Calculated properties

formula & case & functional & remark & magnetic moment within the GaF2's atomic spheres (at 11.8 fs) [μB] & magnetic moment within the GaF2's atomic spheres (at 23.8 fs) [μB] & magnetic moment within the GaF2's atomic spheres (at 38.8 fs) [μB] & magnetic moment within the GaF2's atomic spheres (at 56.8 fs) [μB] & magnetic moment within the GaF2's atomic spheres (at 82.3 fs) [μB] & magnetic moment within the GaF2's atomic spheres (at 113.8 fs) [μB] \\
\hline
reconstructed amorphous InGaZnO$_{4}$ with OH, plus 6.9 HF per nm² & recoil ejection of GaF2 from the surface, single trajectory, recoil energy 11.92 eV, whole GaF$_{2}$ group kicked along the outward surface normal, 2 Ga–O bonds to the surface, group's Ga atom 1.08 Å below the topmost atom, 1.16 nm² cell, 0 K & r2SCAN molecular dynamics & a learned potential made the glass & 0.00 & 0.00 & 0.00 & 0.00 & 0.00 & 0.51 \\